Calculations on Sr in place of Hf paired with a vacancy of O at the 180° domain wall on (010) in polar orthorhombic (Pca21) HfO2 (with the tetragonal pattern reversed and the polar layers in register, which is locally Pbca, charge 0, defect at (0, 0, 0) and (0.25, -0.25, -0.25) of the non-polar parent's cell, 3-fold O site, one defect per 53 Å² of wall) with r2SCAN+rVV10 (remark: the defect changes its form as the wall passes) yield a distance from Sr to its nearest bonded neighbor at the lowest-energy domain-wall site of 2.38 Å and a QTAIM (Bader) net charge of Sr at its lowest-energy position at the domain wall of 1.59 e.